Calculated properties

When the CH3CH2CH2 adsorbate on the N/Ti-terminated TiN(100) facet is calculated with rev-vdW-DF2 (remark: this method missed its lab check), the formation energy (against CH4(g) and H2(g)) is 1.83 eV.
We ran rev-vdW-DF2 on atomic O adsorbed on Si-terminated CoSi2(111) (remark: this method missed its lab check) and found that its formation energy (against H2O(g) and H2(g)) is -0.13 eV.
When Mo((CH3)3CN) adsorbed on Mo/N-terminated β-Mo2N(001) is calculated with optB88-vdW//rev-vdW-DF2 (remark: the same calculation in rev-vdW-DF2 missed its lab check; the program warned about an electronic state), the formation energy (against Mo(s), CH4(g), NH3(g) and H2(g)) is 2.90 eV.
When H_i near the a-HfO2/a-SiO2 interface (2.5 Å into the amorphous SiO2 from interface 2, bonded to 1 O at charge +1, bonded to 1 Si at charge -1, Fermi level at the VBM of amorphous HfO2, against H2 molecules) is calculated with HISS (remark: one site in one model; not converged with the cell's size; not checked against measurements), the formation energy (charge -1) is 4.58 eV.
When Ti(CH3) surface species on an Al3Ti(110) slab with aluminum termination is calculated with r2SCAN+rVV10//rev-vdW-DF2 (remark: the same calculation in rev-vdW-DF2 missed its lab check), the formation energy (against Ti(s), CH4(g) and H2(g)) is 0.48 eV.
When CH2 adsorbed on the Ir(211) surface is calculated with RPBE//rev-vdW-DF2 (remark: the same calculation in rev-vdW-DF2 missed its lab check), the formation energy (against CH4(g) and H2(g)) is 0.44 eV.
We ran RPBE//rev-vdW-DF2 on cyclo[CCCHCHCH] adsorbed on Sc/Si-terminated ScSi(010) (axes c < a < b) (remark: the same calculation in rev-vdW-DF2 missed its lab check) and found that its formation energy (against CH4(g) and H2(g)) is 6.79 eV.
We ran HSE06 on the N_O defect in a-In-Ga-Zn-O with a cation ratio of In:Ga:Zn = 3:1:1 (at an O site originally bonded to In at 2.09 Å, In at 2.12 Å, In at 2.15 Å, Fermi level at the conduction band minimum, against ½N2 and ½O2) (remark: a learned potential made the glass; not checked against measurements, and a related check on crystals missed; a single hole may be bound too weakly; one site in one model) and found that its formation energy (charge 0) is 4.56 eV.
We ran rev-vdW-DF2 on SiH3SiH2 on Si-terminated C54 TiSi2(111) with a preadsorbed bromine density of 8.8 × 10¹⁴ atoms/cm² (1.36 nm² cell) (remark: this method missed its lab check on clean surfaces; the surface itself rearranges; the layer rearranges into a higher form than its reference, and a lower one may exist; an adsorbed state may be short-lived; the layer has a lower arrangement that the search missed; the search may have missed a lower arrangement of the layer; may include a further rebuilding of the surface; the layer is metastable) and found that its formation energy (against SiH4(g) and H2(g)) is 0.34 eV and its change in adsorption energy from the clean surface (positive if weaker) is 0.87 eV.
We ran optB88-vdW//rev-vdW-DF2 on atomic H adsorbed on Ni/Si-terminated NiSi(111) precovered with 1.9 (Cp) per nm² (1.54 nm² cell) (remark: the same calculation in rev-vdW-DF2 missed its lab check on clean surfaces) and found that its formation energy (against H2(g)) is -0.66 eV.
We ran DD-PBE0 on N on O's site in amorphous InGaZnO4 (at an O site originally bonded to Ga at 1.82 Å, Zn at 2.01 Å, In at 2.11 Å, Fermi level at the conduction band minimum, against ½N2 and ½O2) (remark: a learned potential made the glass; not checked against measurements, and a related check on crystals missed; one site in one model) and found that its formation energy (charge +1) is 5.78 eV and its formation energy (charge -1) is 3.05 eV.
We ran rev-vdW-DF2 on CHNH2* on Si-terminated PtSi(011) (setting with b < a < c) (remark: this method missed its lab check) and found that its formation energy (against CH4(g), NH3(g) and H2(g)) is 0.97 eV.
We ran rev-vdW-DF2 on CHC(CH)O adsorbed on Ru(10-15) (remark: this method missed its lab check) and found that its formation energy (against CH4(g), H2O(g) and H2(g)) is 2.72 eV.
We ran rev-vdW-DF2 on CH3CH adsorbed on the Mo(111) surface (remark: this method missed its lab check) and found that its formation energy (against CH4(g) and H2(g)) is 1.15 eV.
We ran optB88-vdW//rev-vdW-DF2 on cyclo[CH2CH2CHCHCH] adsorbed on Cu(111) (remark: the same calculation in rev-vdW-DF2 missed its lab check) and found that its formation energy (against CH4(g) and H2(g)) is 5.06 eV.
We ran r2SCAN+rVV10//rev-vdW-DF2 on OH adsorbed on the O-precovered (14.5 nm⁻²), Si-terminated (112) surface of tetragonal MoSi2 (1.24 nm² cell) (remark: the same calculation in rev-vdW-DF2 missed its lab check on clean surfaces; the surface itself rearranges; the layer rearranges into a lower form than its reference; the layer has a lower arrangement that the search missed; may include a further rebuilding of the surface) and found that its formation energy (against H2O(g) and H2(g)) is -1.11 eV and its change in adsorption energy from the clean surface (positive if weaker) is 0.36 eV.
We ran r2SCAN+rVV10//rev-vdW-DF2 on CH2CCCHCHCHCO adsorbed on Rh(211) (remark: the same calculation in rev-vdW-DF2 missed its lab check; the slab's lower magnetic state isn't used) and found that its formation energy (against CH4(g), H2O(g) and H2(g)) is 7.13 eV.
When CHC* on Co/Si-terminated CoSi(100) precovered with 9.4 SiCl/nm² (1.17 nm² cell) is calculated with r2SCAN+rVV10//rev-vdW-DF2 (remark: the same calculation in rev-vdW-DF2 missed its lab check on clean surfaces; the layer rearranges into a higher form than its reference, and a lower one may exist; the slab's lower magnetic state isn't used), the formation energy (against CH4(g) and H2(g)) is 5.38 eV and the change in adsorption energy from the clean surface (positive if weaker) is 1.87 eV.
When CHC adsorbed on the Ni(111) surface is calculated with rev-vdW-DF2 (remark: this method missed its lab check), the formation energy (against CH4(g) and H2(g)) is 2.53 eV.
When MoCl2 surface species on a Mo3Si(110) slab with silicon termination is calculated with rev-vdW-DF2 (remark: this method missed its lab check), the formation energy (against Mo(s), HCl(g) and H2(g)) is -2.06 eV.
We ran optB88-vdW//rev-vdW-DF2 on CHCHCHC adsorbed on Si-terminated tetragonal WSi2(112) (remark: the same calculation in rev-vdW-DF2 missed its lab check) and found that its formation energy (against CH4(g) and H2(g)) is 4.25 eV.
When the CH3CC adsorbate on the Al/Sc-terminated Al3Sc(111) facet is calculated with r2SCAN+rVV10//rev-vdW-DF2 (remark: the same calculation in rev-vdW-DF2 missed its lab check), the formation energy (against CH4(g) and H2(g)) is 3.67 eV.
We ran HISS on Cl on O's site in amorphous In-Ga oxide (In:Ga = 1:1) (at an O site originally bonded to Ga at 2.02 Å, In at 2.09 Å, In at 2.17 Å, In at 2.33 Å, Fermi level at the conduction band minimum, against ½Cl2 and ½O2) (remark: a learned potential made the glass; not checked against measurements; one site in one model) and found that its formation energy (charge +1) is 2.92 eV.
We ran HSE06 on an O vacancy holding one H in amorphous In-Ga-Zn oxide (In:Ga:Zn = 1:4:1) (mean over 3 sites with 1 In + 1 Ga + 1 Zn around the site, Fermi level at the conduction band minimum, against ½O2 and ½H2) (remark: a learned potential made the glass; not checked against measurements; some of its traps are shallow in r2SCAN, and may ionise in a larger cell) and found that its formation energy (charge -1) is 4.18 eV.
When F-doped amorphous In-Ga-O (one F_O, In:Ga = 1:5) (at an O site originally bonded to Ga at 1.84 Å, Ga at 1.87 Å, In at 2.09 Å, Fermi level at the conduction band minimum, against ½F2 and ½O2) is calculated with HSE06 (remark: a learned potential made the glass; not checked against measurements; one site in one model; includes a lasting rearrangement of the glass), the formation energy (charge +1) is -0.32 eV.
We ran r2SCAN+rVV10//rev-vdW-DF2 on SiCl2F surface species on a NbSi2(10-12) slab with silicon termination (remark: the same calculation in rev-vdW-DF2 missed its lab check) and found that its formation energy (against HF(g), SiH4(g), HCl(g) and H2(g)) is -3.75 eV.
When BO adsorbed on Si-terminated TaSi2(10-12) is calculated with RPBE//rev-vdW-DF2 (remark: the same calculation in rev-vdW-DF2 missed its lab check), the formation energy (against BH3(g), H2O(g) and H2(g)) is -1.22 eV.
We ran HISS on F-doped amorphous In-Ga-O (one F_O, In:Ga = 3:1) (at an O site originally bonded to Ga at 1.81 Å, Ga at 1.99 Å, In at 2.10 Å, Fermi level at the conduction band minimum, against ½F2 and ½O2) (remark: a learned potential made the glass; not checked against measurements; one site in one model; includes a lasting rearrangement of the glass) and found that its formation energy (charge -1) is 0.55 eV.
We ran RPBE//rev-vdW-DF2 on RhH adsorbed on Al/Rh-terminated RhAl(110) (remark: the same calculation in rev-vdW-DF2 missed its lab check) and found that its formation energy (against Rh(s) and H2(g)) is 0.40 eV.
When interstitial-type O defect near the boundary of a SiO2 layer on Si3N4 (1.9 Å into the amorphous SiO2 from interface 1, bonded to 2 Si at charge +2, bonded to 2 Si at charge -2, Fermi level at the VBM of amorphous Si3N4, against O2 molecules) is calculated with HISS (remark: one site in one model; includes a wider rearrangement of the stack; not checked against measurements), the formation energy (charge -2) is 4.72 eV.
When O_i near the a-HfO2/a-InGaZnO4 interface (0.5 Å into the amorphous HfO2 from interface 1, bonded to 1 Hf + 1 O + 1 Zn at charge 0, bonded to 1 Hf + 1 In + 1 Zn at charge -2, Fermi level at the VBM of amorphous InGaZnO4, against O2 molecules) is calculated with r²SCAN (remark: one site in one model; its depth differs with its charge; not checked against measurements), the formation energy (charge -1) is 1.89 eV.
We ran r2SCAN+rVV10//rev-vdW-DF2 on CoH(PF3)2 adsorbed on Co(0001) (remark: the same calculation in rev-vdW-DF2 missed its lab check; some starts fell apart, so it may be short-lived) and found that its formation energy (against Co(s), HF(g), PH3(g) and H2(g)) is -5.20 eV.